Calculated properties

According to r2SCAN+rVV10 on r2SCAN geometries, (111) cleavage with Te replacing Rh atoms at the fracture plane in cubic metallic rhodium (Rh) (space group Fm3̄m) (Te coverage 4.0 atoms nm⁻² or 1 per 4 primitive 1×1 cells, no net cell charge, cleavage through a 2.19 Å interlayer gap) (remark: the same calculation in r2SCAN missed its lab check) has a relaxed ΔW_sep per Te atom (bulk-to-surface E_seg, negative if embrittling) of -2.02 eV and a change in relaxed work of separation ΔW_sep/W_sep,0 relative to the pure crystal of -24.3 %.